First-principles data

## bare Ir(111), ordered monolayer of the alkyne C10H18 (R-C≡CH → RCC* + ½ H2, R = octyl), 5.24 molecules per nm², 1 per cell
rev-vdW-DF2 results
remark: this kind of calculation missed its lab check; such changes were mostly too negative
Φ_coated − Φ_uncoated: -2.62 eV